| formula | system | method | remark | result |
|---|---|---|---|---|
| clean Si(001)-2×1 whose outermost atomic layer is P | neutral C atom on Si's site, 2.36 nm² surface cell | rev-vdW-DF2//r2SCAN+rVV10 | r2SCAN+rVV10 missed its lab check | E(layer 2) − E(layer 9) 0.85 eV; third-layer segregation energy between the dimer rows, referenced to the ninth layer, negative if favourable 0.79 eV; segregation energy to the 3rd atomic layer from the 9th, under a dimer row (negative = energetically favored) -1 eV; E_seg, 9th → 4th layer, between dimer rows (negative if favorable) 0.44 eV; fourth-layer segregation energy under a dimer row, referenced to the ninth layer, negative if favourable -0.58 eV; energy of the atom in the sixth layer relative to the ninth layer -0.03 eV |
| clean Si(001)-2×1, with its top layer of Ge | neutral Sn atom on Si's site, 2.36 nm² cell | RPBE//r2SCAN+rVV10 | r2SCAN+rVV10 missed its lab check | E(layer 2) − E(layer 9) -0.42 eV; third-layer segregation energy between the dimer rows, referenced to the ninth layer, negative if favourable -0.27 eV; segregation energy to the 3rd atomic layer from the 9th, under a dimer row (negative = energetically favored) -0.19 eV; E_seg, 9th → 4th layer, between dimer rows (negative if favorable) -0.20 eV; fourth-layer segregation energy under a dimer row, referenced to the ninth layer, negative if favourable 0.00 eV; energy of the atom in the sixth layer relative to the ninth layer -0.03 eV |
| Si(001)-(2×1):H | neutral Bi atom on Si's site, 2.36 nm² supercell | RPBE//r2SCAN+rVV10 | r2SCAN+rVV10 missed its lab check | segregation energy from the ninth atomic layer to the second atomic layer (negative if favourable) -0.35 eV; segregation energy from the ninth atomic layer to the third atomic layer (between the dimer rows) (negative if favourable) -0.25 eV; segregation energy from the ninth atomic layer to the third atomic layer (under a dimer row) (negative if favourable) 0.06 eV; segregation energy from the ninth atomic layer to the fourth atomic layer (between the dimer rows) (negative if favourable) -0.20 eV; segregation energy from the ninth atomic layer to the fourth atomic layer (under a dimer row) (negative if favourable) 0.15 eV; segregation energy from the ninth atomic layer to the sixth atomic layer (negative if favourable) -0.01 eV |
| clean Si(001)-2×1 whose outermost atomic layer is P | neutral P atom on Si's site, 2.36 nm² surface cell | HSE06-D3(BJ)//r2SCAN+rVV10 | r2SCAN+rVV10 missed its lab check; its electronic state is in doubt | E(layer 2) − E(layer 9) 0.20 eV; third-layer segregation energy between the dimer rows, referenced to the ninth layer, negative if favourable 0.21 eV; segregation energy to the 3rd atomic layer from the 9th, under a dimer row (negative = energetically favored) -0.61 eV; E_seg, 9th → 4th layer, between dimer rows (negative if favorable) 0.08 eV; fourth-layer segregation energy under a dimer row, referenced to the ninth layer, negative if favourable -0.40 eV; energy of the atom in the sixth layer relative to the ninth layer -0.11 eV |